Calculated properties

r2SCAN+rVV10//rev-vdW-DF2 gives the reaction H2* → 2 H* on Ni/Si-terminated NiSi(111) precovered with 5.2 H per nm² (1.16 nm² cell) (remark: the same calculation in rev-vdW-DF2 missed its lab check on clean surfaces' barriers; the layer rearranges into a higher form than its reference, and a lower one may exist; the search may have missed a lower arrangement of the layer) an E_TS − E_IS, with the adsorbed reactant as initial state of 0.56 eV, a reverse activation energy relative to the separately adsorbed products of 0.50 eV and an E_TS − E(gas-phase reactant) of 0.37 eV.
rev-vdW-DF2 gives the reaction WH2Cp2* → WHCp2* + H* on W(110) (remark: this method missed its lab check; the barrier may be far too high, as the path may not begin at the reactant's lowest pose; it probably has a faster way to split) an E_TS − E_IS, with the adsorbed reactant as initial state of 0.50 eV and an E_TS − E(gas-phase reactant) of -4.52 eV.
optB88-vdW//rev-vdW-DF2 gives the reaction MoO2Cl2* → MoO2Cl* + Cl* on Mo/N-terminated β-Mo2N(001) (remark: the same calculation in rev-vdW-DF2 missed its lab check; it probably has a faster way to split) an E_TS − E_IS, with the adsorbed reactant as initial state of 0.35 eV and an E_TS − E(gas-phase reactant) of -5.11 eV.
rev-vdW-DF2 predicts that the loss of Cl from the adsorbed amidinate complex Al(Me-amd)Cl to form Al(Me-amd)* + Cl* on IrAl(110) with a mixed Al–Ir top layer (Me-amd: N,N'-dimethylacetamidinate) (remark: this method missed its lab check) has an E_TS − E_IS, with the adsorbed reactant as initial state of 0.57 eV.
optB88-vdW//rev-vdW-DF2 predicts that cyclo[CH(SiI2)CHCHCHCH]* → cyclo[CH(SiI)CHCHCHCH]* + I* on Co/Si-terminated CoSi(100) (remark: the same calculation in rev-vdW-DF2 missed its lab check; a bond is so stretched that an adsorbate may be little more than its pieces) has an E_TS − E_IS, with the adsorbed reactant as initial state of 0.35 eV.
rev-vdW-DF2 gives the dissociation of adsorbed MoH into adsorbed Mo and H on Mo(111) (remark: this method missed its lab check) an E_TS − E_IS, with the adsorbed reactant as initial state of 0.23 eV.
optB88-vdW//rev-vdW-DF2 gives the reaction CH2NH2* → CHNH2* + H* on Co(0001) (remark: the same calculation in rev-vdW-DF2 missed its lab check) an E_TS − E_IS, with the adsorbed reactant as initial state of 0.58 eV.
optB88-vdW//rev-vdW-DF2 predicts that breakdown of CNH already adsorbed on Al/Co-terminated CoAl(110) into NH* and adsorbed C (remark: the same calculation in rev-vdW-DF2 missed its lab check) has an E_TS − E_IS, with the adsorbed reactant as initial state of 1.10 eV.
r2SCAN+rVV10//rev-vdW-DF2 predicts that the reaction Ti(N(CH3)2)3(Cp)* → Ti(cyclo[CCHCHCHCH])(N(CH3)2)3* + H* on Al-terminated γ-TiAl(110) (remark: the same calculation in rev-vdW-DF2 missed its lab check; the energy of spin polarization is rev-vdW-DF2's; the slab's lower magnetic state isn't used) has an E_TS − E_IS, with the adsorbed reactant as initial state of 1.18 eV and an E_TS − E(gas-phase reactant) of 0.04 eV.
RPBE//rev-vdW-DF2 gives *CCCHCHO → *CCCHCO + *H over Cu(111) (remark: the top lies below the separated reactants or products) an E_TS − E_IS, with the adsorbed reactant as initial state of 0.90 eV.
RPBE//rev-vdW-DF2 predicts that *CH2C(C)C → *CHC(C)C + *H over Ru(10-15) has an E_TS − E_IS, with the adsorbed reactant as initial state of 1.22 eV.
rev-vdW-DF2 predicts that the reaction BF3* → BF2* + F* on Ir(211) (remark: this method missed its lab check) has an E_TS − E_IS, with the adsorbed reactant as initial state of 0.35 eV and an E_TS − E(gas-phase reactant) of 0.12 eV.
RPBE//rev-vdW-DF2 predicts that the reaction cyclo[CH(SiCl)CHCHCHCH]* → cyclo[CH(Si)CHCHCHCH]* + Cl* on Si/Ti-terminated C54-TiSi2(131) (axes a < b < c) (remark: the barrier may be too low, as DFT didn't follow the whole path) has an E_TS − E_IS, with the adsorbed reactant as initial state of 0.38 eV.
r2SCAN+rVV10//rev-vdW-DF2 predicts that the elementary step SiH2N(CH3)2* → SiHN(CH3)2* + H* on the Si-terminated (011) surface of MnP-type RhSi (axes b < a < c) (remark: the same calculation in rev-vdW-DF2 missed its lab check) has an E_TS − E_IS, with the adsorbed reactant as initial state of 0.52 eV.
RPBE//rev-vdW-DF2 predicts that the reaction cyclo[CH(SiCl)CHCHCHCH]* → cyclo[CH(Si)CHCHCHCH]* + Cl* on Si-terminated TiSi(210) (axes b < c < a) has an E_TS − E_IS, with the adsorbed reactant as initial state of 0.17 eV.
r2SCAN+rVV10//rev-vdW-DF2 predicts that *CH3CH(CH2)OH → *CH3C(CH2)OH + *H over Ni(111) (remark: the same calculation in rev-vdW-DF2 missed its lab check) has an E_TS − E_IS, with the adsorbed reactant as initial state of 0.29 eV.